DFT results

hydroxylated monoclinic HfO2(-111) slab carrying 2.3 terminal OH groups, 2.3 bridging OH groups and 2.3 H2O molecules per square nanometer of surface, Cl atom (bonded to Hf; accepting 2 H bonds from O) of intact adsorbed HfCl4, adsorption density 0.76 nm⁻² by HSE06 ΔSCF on r2SCAN+rVV10 geometries (remark: not checked against measurements; a bond of the surface opens) -> core-level Cl 2p3/2 binding-energy shift (relative to Cl bonded to Hf in gaseous HfCl4) -2.55 eV
α-cristobalite SiO2(101) surface with 4.9 single silanol groups per nm², Cl atom (in C6H18ClSb2Si2; bonded to Sb) of the adsorbed product of the step O-SbCl2* + Sb(SiMe3)3 → O-SbCl(Sb(SiMe3)2)* + SiMe3Cl (earlier: SbCl3 binds at O-H and loses Cl as HCl), adsorption density 0.61 nm⁻² by HSE06 ΔSCF on r2SCAN+rVV10 geometries (remark: its lab check passed, but had no case like this; the product may have lower forms; less sure, as electrons probably drifted into a level that the hole pulls down) -> core-level Cl 2p3/2 binding energy (from the vacuum level of the adsorbate-free surface, calibrated to one measured line) 204.28 eV